DFT results

Crystal  Space group  System  Theory  Remark  Concentration of defects at which the phonon thermal conductivity at room temperature falls by 10% [cm⁻³]  Concentration of defects at which the phonon thermal conductivity at room temperature falls by 50% [cm⁻³]
β-gallium oxide  C2/m  Ni interstitial defect, q = +2, S = 2/2, without phonon–carrier scattering, orientational average  HSE06 (partly with r²SCAN force constants) + T-matrix and Boltzmann transport  the same calculation in r2SCAN missed its lab check on dopants that give free carriers; the defect's scattering is probably a little low; leaves out scattering by the defect's spin or reorientation  3e+19  5.4e+20
cubic diamond (carbon)  -  substitutional Mg, charge-neutral, N↑ − N↓ = 2  r²SCAN + T-matrix and Boltzmann transport  this method missed its lab check; leaves out scattering by the defect's spin or reorientation; rough, as its spin state depends on the k-points; rough, as a distortion around the defect is nearly unstable; sensitive to a small gap between the defect's levels  3.8e+17  7.6e+18